Calculated properties

1T-hafnium diselenide, nanosheet, thickness of 2 layers by DFT-LDA => ionisation energy 5.64 eV
silica, (100)-cut slab, roughly 8 angstroms thick by DFT (PBEsol) => ionisation energy 8.48 eV
ordered MoS1.5Se0.5 in Pm, nanosheet, 1 ML by HSE06@PBE (remark: doubtful) => ionisation energy 5.67 eV
hexagonal LiZnSb in P63mc, (10-10) surface, 15.5 Å film by SCAN => ionisation energy 4.35 eV